| formula | space group | system | functional | remark | density of states within about 0.4 eV of the Fermi level [states/eV per atom] |
|---|---|---|---|---|---|
| Pd2CuAl | I4/mmm | - | LDA (VWN) | - | 0.254 |
| AlB2-type HfB2 | P6/mmm | Br substituting for B, 1 in 16 | WC | doubtful: the cell, or its vacuum, may be too small for this result | 0.199 |
| Nb$_{6}$Zn$_{7}$ | R$\bar{3}$m | $\mathrm{Ta_{Nb}}$ center (15-fold site), 1 out of 24 | HSE03 | - | 0.500 |
| La$_{6}$SnP$_{2}$Se$_{3}$ | P$\bar{1}$ | - | DFT-r2SCAN | - | 0.358 |